First-principles data

When ordered GeS0.5Se0.5 (010) [Cm, monoclinic] (3.8 Å thick) is calculated with DFT (PBEsol), the mean distance to the nearest neighbour is 2.476 Å, the distance between the film's outermost nuclei is 1.785 Å and the shortest distance between two atoms is 2.431 Å.
When TaAs (110) [I4_1md, tetragonal] (6.1 Å thick) is calculated with DFT (r2SCAN), the mean distance to the nearest neighbour is 2.577 Å, the distance between the film's outermost nuclei is 5.174 Å and the shortest distance between two atoms is 2.480 Å.
When ordered Sn0.5Ge0.5O2 (110) [I4_1md, tetragonal] (7.0 Å thick) is calculated with DFT (PBE), the mean distance to the nearest neighbour is 1.912 Å, the distance between the film's outermost nuclei is 6.719 Å and the shortest distance between two atoms is 1.834 Å.
We ran DFT (PBE) on MoP (11-20) [P-6m2, hexagonal] (4.9 Å thick) and found that its mean distance to the nearest neighbour is 2.414 Å, its distance between the film's outermost nuclei is 3.725 Å and its shortest distance between two atoms is 2.356 Å.
We ran DFT (PBEsol) on the (11-20) surface of Ge5SiC2 [P3m1] (5.4 Å film) and found that its mean distance to the nearest neighbour is 2.096 Å, its distance between the film's outermost nuclei is 4.719 Å and its shortest distance between two atoms is 1.500 Å.
We ran DFT (PBE) on L11 PtCu (11-20) (8.2 Å thick) and found that its mean distance to the nearest neighbour is 2.613 Å, its distance between the film's outermost nuclei is 6.697 Å and its shortest distance between two atoms is 2.588 Å.
When TiVO4 (100) [Cmmm, orthorhombic] (12.8 Å thick) is calculated with DFT-LDA, the mean distance to the nearest neighbour is 1.819 Å, the distance between the film's outermost nuclei is 12.39 Å and the shortest distance between two atoms is 1.722 Å.
We ran DFT-LDA on scheelite-type PbWO4 (001) (8.7 Å thick) and found that its mean distance to the nearest neighbour is 1.906 Å, its distance between the film's outermost nuclei is 7.556 Å and its shortest distance between two atoms is 1.756 Å.
When ordered Cs0.5K0.5F (110) [P4/mmm, tetragonal] (5.7 Å thick) is calculated with DFT (r2SCAN), the mean distance to the nearest neighbour is 2.698 Å, the distance between the film's outermost nuclei is 3.287 Å and the shortest distance between two atoms is 2.517 Å.
We ran DFT-LDA on ω-Hf (0001) (10.1 Å thick) and found that its mean distance to the nearest neighbour is 2.821 Å, its distance between the film's outermost nuclei is 8.711 Å and its shortest distance between two atoms is 2.806 Å.
When PtPd2 (001) [I4/mmm, tetragonal] (11.9 Å thick) is calculated with DFT (PBE), the mean distance to the nearest neighbour is 2.777 Å, the distance between the film's outermost nuclei is 9.812 Å and the shortest distance between two atoms is 2.771 Å.
When ullmannite-type NiSbSe (001) (6.0 Å thick) is calculated with DFT (PBEsol), the mean distance to the nearest neighbour is 2.405 Å, the distance between the film's outermost nuclei is 4.440 Å and the shortest distance between two atoms is 2.339 Å.
We ran DFT (PBEsol) on HfMoSi (100) [Pnma, orthorhombic] (13.8 Å thick) and found that its mean distance to the nearest neighbour is 2.553 Å, its distance between the film's outermost nuclei is 12.69 Å and its shortest distance between two atoms is 2.398 Å.
We ran DFT (PBEsol) on PtIrSi2 (100) [Pmn2_1, orthorhombic] (7.1 Å thick) and found that its mean distance to the nearest neighbour is 2.341 Å, its distance between the film's outermost nuclei is 5.223 Å and its shortest distance between two atoms is 2.301 Å.
We ran DFT (PBEsol) on the (11-20) surface of InGa2P3 [P3m1] (5.9 Å film) and found that its mean distance to the nearest neighbour is 2.366 Å, its distance between the film's outermost nuclei is 4.659 Å and its shortest distance between two atoms is 2.317 Å.
We ran DFT (r2SCAN) on CaB6 (110) [Pm-3m, cubic] (11.7 Å thick) and found that its mean distance to the nearest neighbour is 1.854 Å, its distance between the film's outermost nuclei is 10.48 Å and its shortest distance between two atoms is 1.637 Å.